- HfSSe (space group P3m1), two-dimensional structure, 2 ML: PBE+D3(BJ) electron affinity (EA) 5.05 eV